{"formula": "layered hexagonal (held flat) Al0.67Sc0.33N with Ca on 8.33% of the cation sites and Hf on 8.33% of the cation sites", "case": "stress-free, one quasi-random Al24Sc16Hf4Ca4N48 cell", "xc": "r2SCAN+rVV10", "effective coordination of Ca atoms": 4.9, "mean bond length of calcium atoms [angstrom]": 2.281, "effective coordination of N atoms": 4.4, "mean bond length of nitrogen atoms [angstrom]": 2.053}